gas-phase ligand-exchange reaction BHBr₂ + AlH₃ → BH₂Br + AlH₂Br / ωB97X-D3(BJ) / B-Br distance (reacting bond in the first reactant) 1.89 Å / B-Br Mayer bond order (reacting bond in the first reactant) 1.34 / Hirshfeld charge on the B in the first reactant 0.12 e / Al-H distance (reacting bond in the second reactant) 1.59 Å / Al-H Mayer bond order (reacting bond in the second reactant) 0.95 / Hirshfeld charge on the Al in the second reactant 0.49 e
BBr₂F + HF → BBrF₂ + HBr (gas-phase protonolysis) / ωB97X-D3(BJ) / B-Br distance (reacting bond in the first reactant) 1.90 Å / B-Br Mayer bond order (reacting bond in the first reactant) 1.34 / Hirshfeld charge on the B in the first reactant 0.20 e / H-F distance (reacting bond in the second reactant) 0.93 Å / H-F Mayer bond order (reacting bond in the second reactant) 0.97